Computed values

When Ni₃Sn (#194) (+2% uniaxial deformation along [112̄0]) is calculated with r²SCAN, the lattice constant a is 5.249 Å, the lattice constant c is 4.190 Å, the density is 9.664 g/cm³, the mean distance to the nearest neighbour is 2.539 Å, the shortest distance from Ni to its first shell of neighbours is 2.511 Å and the longest distance from Ni to its first shell of neighbours is 2.807 Å. Experiment gives unstrained Ni3Sn (hexagonal, P63/mmc) a = 5.286, c = 4.249 Å.

We ran r²SCAN on MgPdAu₆ (#139) (-0.8% (001) biaxial strain) and found that its lattice constant a is 4.011 Å, its lattice constant c is 16.91 Å, its density is 16.02 g/cm³, its mean distance to the nearest neighbour is 2.837 Å, its shortest distance from Pd to its first shell of neighbours is 2.836 Å and its longest distance from Pd to its first shell of neighbours is 2.849 Å.

When Sn₈Ge₇Si (#156) (+0.5% (112̄0) biaxial strain) is calculated with r²SCAN, the lattice constant a is 4.326 Å, the lattice constant c is 28.63 Å, the density is 5.340 g/cm³, the mean distance to the nearest neighbour is 2.609 Å, the shortest distance from Si to its first shell of neighbours is 2.608 Å and the longest distance from Si to its first shell of neighbours is 2.638 Å.

We ran HSE06 on BeCdZnSe3 (Imm2) (-3.6% uniaxial strain along [010]) and found that its lattice constant a is 3.955 Å, its lattice constant b is 3.810 Å, its lattice constant c is 17.75 Å, its density is 5.262 g/cm³, its mean distance to the nearest neighbour is 2.384 Å and its shortest distance from Be to its first shell of neighbours is 2.266 Å.